1. K4ZnSb2 (space group R-3m), +2% biaxial strain in the (10-10) plane: DFT-r2SCAN (remark: doubtful) one-third of the trace of the high-frequency dielectric tensor 4.677, direction-averaged n(0) 2.163
2. monoclinic Y2C3N6 (space group C2/m): DFT-r2SCAN one-third of the trace of the high-frequency dielectric tensor 4.208, direction-averaged n(0) 2.051
3. tetragonal Cu2ZnHfS4 (space group I-42m), +1.6% biaxial strain parallel to (001): DFT-PBEsol (remark: doubtful) one-third of the trace of the high-frequency dielectric tensor 8.588, direction-averaged n(0) 2.931
4. monoclinic InGaAlP2As (space group Cm): DFT-r2SCAN one-third of the trace of the high-frequency dielectric tensor 9.325, direction-averaged n(0) 3.054